Calculated properties

We ran r2SCAN-D4//ωB97X-D3(BJ) on the gas-phase dissociation Al(iBu)3 → Al(iBu)2 + iBu (remark: not checked against measurements) and found that its ΔE_diss(0 K) is 3.09 eV.

We ran r2SCAN-D4//ωB97X-D3(BJ) on the unimolecular decomposition of ZrH2F2(g) to ZrH2F(g) and F(g) (remark: not checked against measurements) and found that its ΔE_diss(0 K) is 6.90 eV.

When the unimolecular decomposition of NbCl3(g) to NbCl2(g) and Cl(g) is calculated with ωB97M-V//ωB97X-D3(BJ) (remark: not checked against measurements), the ΔE_diss(0 K) is 4.32 eV.

When the gas-phase dissociation Ir(MeCp)(chd) → Ir(chd) + MeCp (chd: 1,3-cyclohexadiene) is calculated with PBE0-D3(BJ)//ωB97X-D3(BJ) (remark: not checked against measurements), the ΔE_diss(0 K) is 5.44 eV.

We ran B2GP-PLYP-D3(BJ)//ωB97X-D3(BJ) on the gas-phase dissociation Te(NMe2) → Te + NMe2 (remark: not checked against measurements) and found that its ΔE_diss(0 K) is 1.91 eV.

When the gas-phase dissociation CoH2F → CoHF + H is calculated with B2GP-PLYP-D3(BJ)//ωB97X-D3(BJ) (remark: not checked against measurements; a ground state's spin is unsure; a species has a lower, rearranged form), the ΔE_diss(0 K) is 0.70 eV.

When the unimolecular decomposition of GeBr3I(g) to GeBr2I(g) and Br(g) is calculated with B2GP-PLYP-D3(BJ)//ωB97X-D3(BJ) (remark: not checked against measurements), the ΔE_diss(0 K) is 3.02 eV.

When the gas-phase dissociation ZrCpBr3 → ZrBr3 + Cp is calculated with ωB97M-V//ωB97X-D3(BJ) (remark: not checked against measurements), the ΔE_diss(0 K) is 4.25 eV.

When the gas-phase dissociation SiCl3(OSiMe3) → SiCl2(OSiMe3) + Cl is calculated with PBE0-D3(BJ)//ωB97X-D3(BJ) (remark: not checked against measurements), the ΔE_diss(0 K) is 4.71 eV.

We ran B2GP-PLYP-D3(BJ)//ωB97X-D3(BJ) on the gas-phase dissociation Ru(EtCp)Me(CO)2 → Ru(EtCp)Me(CO) + CO (remark: not checked against measurements) and found that its ΔE_diss(0 K) is 2.29 eV.

We ran B2GP-PLYP-D3(BJ)//ωB97X-D3(BJ) on the unimolecular decomposition of SiH2(OH2)(g) to SiH(OH2)(g) and H(g) (remark: not checked against measurements) and found that its ΔE_diss(0 K) is 3.20 eV.

We ran B2GP-PLYP-D3(BJ)//ωB97X-D3(BJ) on the gas-phase dissociation Mo(CNMe) → Mo + CNMe (CNMe: methyl isocyanide) (remark: not checked against measurements; a ground state's spin is unsure; spin-contaminated) and found that its ΔE_diss(0 K) is 0.63 eV.

We ran r2SCAN-D4//ωB97X-D3(BJ) on the unimolecular decomposition of InBrI(g) to InBr(g) and I(g) (remark: not checked against measurements) and found that its ΔE_diss(0 K) is 1.09 eV.

We ran B2GP-PLYP-D3(BJ)//ωB97X-D3(BJ) on the unimolecular decomposition of SiFBr2I(g) to SiFBrI(g) and Br(g) (remark: not checked against measurements) and found that its ΔE_diss(0 K) is 3.81 eV.

When the gas-phase dissociation GaH2(OSiMe3) → GaH(OSiMe3) + H is calculated with CCSD(T)//ωB97X-D3(BJ) (remark: not checked against measurements), the ΔE_diss(0 K) is 3.37 eV.

We ran r2SCAN-D4//ωB97X-D3(BJ) on gas-phase Ru(OH)2 fragmentation yielding Ru(OH) and OH (remark: not checked against measurements) and found that its ΔE_diss(0 K) is 4.08 eV.